First-principles data

RPBE//rev-vdW-DF2 gives the reaction cyclo[C(CH)CHCHCHCH]* + O* → cyclo[C(C)CHCHCHCH]* + OH* on Ir(211) an activation barrier from the separately adsorbed reactants of 1.58 eV.